Formula	Symmetry	Method	Result
Ca₂Ge₇O₁₆	P-4b2	DFT (r2SCAN)	mean on site force constant (Ca) 143 N/m; mean on site force constant (Ge) 519 N/m; mean on site force constant (O) 284 N/m
SrWF₅	C2/c	r²SCAN+U	mean on site force constant (Sr) 133 N/m; mean on site force constant (W) 451 N/m; mean on site force constant (F) 111 N/m
NaNiIO6	P312	DFT (r2SCAN)	mean on site force constant (Na) 43 N/m; mean on site force constant (Ni) 582 N/m; mean on site force constant (I) 810 N/m; mean on site force constant (O) 252 N/m
TlF	Pbcm	r²SCAN+rVV10	mean on site force constant (Tl) 57 N/m; mean on site force constant (F) 40 N/m
Cu₂MgCr₄S₈	R-3m	DFT (r2SCAN)	mean on site force constant (Cu) 75 N/m; mean on site force constant (Mg) 93 N/m; mean on site force constant (Cr) 186 N/m; mean on site force constant (S) 149 N/m
Sr2InRuO6	P21/c	DFT (r2SCAN)	mean on site force constant (Sr) 108 N/m; mean on site force constant (In) 275 N/m; mean on site force constant (Ru) 543 N/m; mean on site force constant (O) 173 N/m
CaAs₂O₆	P6₃/mcm	DFT (r2SCAN)	mean on site force constant (Ca) 117 N/m; mean on site force constant (As) 611 N/m; mean on site force constant (O) 283 N/m
BeSnAsP	I2₁2₁2₁	DFT (r2SCAN)	mean on site force constant (Be) 123 N/m; mean on site force constant (Sn) 188 N/m; mean on site force constant (As) 171 N/m; mean on site force constant (P) 174 N/m
pyrophanite (MnTiO3)	R-3	r²SCAN+U	mean on site force constant (Mn) 134 N/m; mean on site force constant (Ti) 367 N/m; mean on site force constant (O) 196 N/m
RbTaWO6	Ima2	DFT (r2SCAN)	mean on site force constant (Rb) 16 N/m; mean on site force constant (Ta) 469 N/m; mean on site force constant (W) 729 N/m; mean on site force constant (O) 246 N/m
Pt₃O₄	Pm-3n	DFT (r2SCAN)	mean on site force constant (Pt) 453 N/m; mean on site force constant (O) 295 N/m
FePdO₄	I4₁md	r²SCAN+U	mean on site force constant (Fe) 277 N/m; mean on site force constant (Pd) 533 N/m; mean on site force constant (O) 204 N/m
MnCo₃Al₂	P4/mmm	DFT (r2SCAN)	mean on site force constant (Mn) 201 N/m; mean on site force constant (Co) 183 N/m; mean on site force constant (Al) 175 N/m
C₈H₆Br₂Cl₂CuN₄	P2₁/c	r²SCAN+rVV10	mean on site force constant (Cu) 141 N/m; mean on site force constant (C) 775 N/m; mean on site force constant (N) 620 N/m; mean on site force constant (H) 232 N/m; mean on site force constant (Br) 62 N/m; mean on site force constant (Cl) 155 N/m
MgHgSeS	R3m	r²SCAN+rVV10	mean on site force constant (Mg) 94 N/m; mean on site force constant (Hg) 80 N/m; mean on site force constant (Se) 120 N/m; mean on site force constant (S) 110 N/m
cubic RbNiF₃	Pm-3m	r²SCAN+U	mean on site force constant (Rb) 66 N/m; mean on site force constant (Ni) 201 N/m; mean on site force constant (F) 92 N/m
ZrMoP	P-62m	DFT (r2SCAN)	mean on site force constant (Zr) 190 N/m; mean on site force constant (Mo) 258 N/m; mean on site force constant (P) 203 N/m
La₃ONS₂	C2/m	DFT (r2SCAN)	mean on site force constant (La) 167 N/m; mean on site force constant (O) 116 N/m; mean on site force constant (N) 150 N/m; mean on site force constant (S) 80 N/m
Ti₃Sn₇O₂₀	Cmmm	DFT (r2SCAN)	mean on site force constant (Ti) 290 N/m; mean on site force constant (Sn) 412 N/m; mean on site force constant (O) 227 N/m
CaAgAs	Pnma	DFT (r2SCAN)	mean on site force constant (Ca) 75 N/m; mean on site force constant (Ag) 47 N/m; mean on site force constant (As) 97 N/m
LaSeCl	Pnma	r²SCAN+rVV10	mean on site force constant (La) 106 N/m; mean on site force constant (Se) 80 N/m; mean on site force constant (Cl) 84 N/m
Ga₂V₄O₉	C2/c	r²SCAN+U	mean on site force constant (Ga) 250 N/m; mean on site force constant (V) 301 N/m; mean on site force constant (O) 214 N/m
MgIn₂VO₆	P1	r²SCAN+U	mean on site force constant (Mg) 161 N/m; mean on site force constant (In) 263 N/m; mean on site force constant (V) 363 N/m; mean on site force constant (O) 200 N/m
SiS	Cmc2₁	r²SCAN+rVV10	mean on site force constant (Si) 271 N/m; mean on site force constant (S) 167 N/m